When Ir2Rh4Al3Ga3 (Pmmm, orthorhombic) (+1.6% [100] uniaxial strain) is calculated with DFT (r2SCAN), the lattice constant a is 3.045 Å, the lattice constant b is 5.945 Å, the lattice constant c is 8.938 Å, the density is 11.14 g/cm³, the mean distance to the nearest neighbour is 2.591 Å and the shortest distance from Al to its first shell of neighbours is 2.588 Å. When Ti5TaRu6 (Cmmm) is calculated with DFT (r2SCAN), the lattice constant a is 4.368 Å, the lattice constant b is 13.09 Å, the lattice constant c is 6.164 Å, the density is 9.675 g/cm³, the mean distance to the nearest neighbour is 2.660 Å and the shortest distance from Ru to its first shell of neighbours is 2.654 Å. We ran DFT (r2SCAN) on IrO2 (iridium oxide) (P4_2/mnm, tetragonal) and found that its lattice constant a is 4.487 Å, its lattice constant c is 3.162 Å, its density is 11.70 g/cm³, its mean distance to the nearest neighbour is 1.958 Å, its shortest distance from O to its first shell of neighbours is 1.958 Å and its longest distance from O to its first shell of neighbours is 1.994 Å. Measurements on IrO2 (P42/mnm) find a = 4.49, c = 3.14 Å (rutile) and a density of 11.7 g/cm³ (tetragonal, 298 K). When TaWN2 (P-6m2, hexagonal) (-3.6% isotropic strain within the (0001) plane) is calculated with DFT (PBEsol), the lattice constant a is 2.783 Å, the lattice constant c is 5.861 Å, the density is 16.59 g/cm³, the mean distance to the nearest neighbour is 2.166 Å, the shortest distance from N to its first shell of neighbours is 2.158 Å and the longest distance from N to its first shell of neighbours is 2.191 Å. When CdGd3O (R-3m, rhombohedral) (-3% [0001] uniaxial strain) is calculated with DFT (PBEsol), the lattice constant a is 6.793 Å, the lattice constant c is 8.050 Å, the density is 9.294 g/cm³, the mean distance to the nearest neighbour is 2.565 Å, the shortest distance from Cd to its first shell of neighbours is 3.323 Å and the longest distance from Cd to its first shell of neighbours is 3.397 Å. When Ba2OsP2 (I4/mmm, tetragonal) (under 2 GPa) is calculated with DFT (r2SCAN), the lattice constant a is 4.548 Å, the lattice constant c is 14.32 Å, the density is 5.908 g/cm³, the mean distance to the nearest neighbour is 2.598 Å, the shortest distance from Os to its first shell of neighbours is 2.199 Å and the longest distance from Os to its first shell of neighbours is 2.199 Å. When In2Se5 (Cc, monoclinic) is calculated with r2SCAN+D3(BJ), the lattice constant a is 4.096 Å, the lattice constant b is 15.54 Å, the lattice constant c is 12.26 Å, the density is 5.328 g/cm³, the mean distance to the nearest neighbour is 2.498 Å and the β of the conventional cell is 93.85 °. We ran DFT (r2SCAN) on NaLiAgF6 (P-31c, trigonal) and found that its lattice constant a is 5.176 Å, its lattice constant c is 9.745 Å, its density is 3.699 g/cm³ and its mean distance to the nearest neighbour is 2.019 Å.